Task: estimate the r²SCAN+rVV10 result for tetragonal ordered Cd0.25Hg0.75Te (space group I-42m, no. 121) (biaxially strained by -2% in the (100) plane).
Answer: average volume per atom 34 Å^3/atom

Q: What does r²SCAN+SOC give for hexagonal yttrium(III) iodide (space group P63/m, no. 176)?
A: The computed electronic band gap is 2.2 eV.

Q: What does GGA-PBEsol give for Fe6AlSnC2 (space group I4/mmm)?
A: The computed electronic band gap is 0.0 eV.

Task: estimate the mBEEF result for orthorhombic Ti4Bi2NaCsO12 (space group Amm2, no. 38).
Answer: computed min. direct gap 3.102 eV

Task: estimate the OFR2 result for CoZr4N5 (space group I4/m) (spins ferromagnetic).
Answer: magnetization M 0.2 μB/atom

Task: estimate the r²SCAN result for tetragonal Sr2Rh4NiSb3 (strontium rhodium nickel antimonide) (space group P-4m2, no. 115).
Answer: computed electronic band gap 0.0 eV

Q: What does GGA-PBEsol give for Ga7AlAs2Sb6 (space group Pm) (+2.4% biaxial strain in the (001) plane)?
A: The ΔE vs. the undeformed cell is 7.327 meV/atom and the mean biaxial stress (tension positive) is 1.856 GPa.

Task: estimate the MS2 result for Mg2ZnSnO4 (space group C2/m).
Answer: computed electronic band gap 0.7 eV

Task: estimate the GGA-PBEsol result for MgPbSeTe (space group Pmm2).
Answer: crystallographic density Dx 6.235 g/cc, mean distance to the closest neighbouring atom 2.802 Å, a 4.361 Å, b 5.880 Å, unit cell dimension c 4.551 Å and average nearest-neighbor distance at the 4-coordinate Pb site 3.033 Å

Q: What does r²SCAN give for monoclinic PbGaF5 (lead gallium fluoride) (space group C2/c, no. 15)?
A: The strong optical absorption onset E_onset at 10 μm⁻¹ is 5.769 eV, the reflectivity R(λ = 589 nm) is 5.353 %, the index of refraction at 589 nm is 1.602, the Im(ñ) at 589 nm is 0.000, the index of refraction at 193 nm is 1.686 and the Im(ñ) at 193 nm is 0.774.

Task: estimate the GGA-PBEsol result for tetragonal OsCs2Cl2Br4 (space group I4/mmm, no. 139).
Answer: density of states within about 0.2 eV of the Fermi energy 0.663 states/eV per atom, electron spin polarization in an energy window around EF -99.68 % and maximum site-projected spin moment 1.408 Bohr magnetons

Task: estimate the r²SCAN+D3(BJ) result for Ga4Se3S (space group Cm).
Answer: a 16.05 Å, b 3.712 Å, unit cell dimension c 6.422 Å, crystallographic density Dx 4.796 g/cc, mean distance to the closest neighbouring atom 2.405 Å and angle β between the conventional lattice vectors a and c 97.55 degrees

Task: estimate the r²SCAN result for tetragonal La3Ni2N6 (lanthanum nickel nitride) (space group I4/mmm, no. 139) (at a pressure of 3 GPa) (remark: doubtful: the average over energy may be far from the value at the Fermi level itself, and can even change the other way).
Answer: density of states within about 0.4 eV of the Fermi energy 0.535 states/eV per atom

Q: What does GGA-PBEsol give for monoclinic Ni2Pd2TiZr2As4 (space group Pm, no. 6)?
A: The bulk modulus B0 is 147 GPa.

Q: What does PET-MAD-S 1.6 (machine-learned potential) give for Zr3Au2In (space group P4/mmm)?
A: The G_VRH is 31.99 GPa, the Young's modulus (Voigt–Reuss–Hill average) is 86.95 GPa, the single-crystal elastic constant C11 is 121.6 GPa, the single-crystal elastic constant C12 is 88.79 GPa, the single-crystal elastic constant C13 is 92.03 GPa and the single-crystal elastic constant C33 is 139.9 GPa.

Q: What does DFT-LDA give for ZrS2I2 (space group P-1) (+1% biaxial strain in the (001) plane)?
A: The computed min. direct gap is 1.197 eV.